{"formula": "rutile tin(IV) oxide", "sg": "P42/mnm", "case": "N_O-Ta_Sn", "xc": "PBE0", "association energy for (N_O–Ta_Sn)• formed from N_O× + Ta_Sn• (positive means attraction) [eV]": -0.17, "association energy for (N_O–Ta_Sn)× formed from N_O′ + Ta_Sn• (positive means attraction) [eV]": 0.78}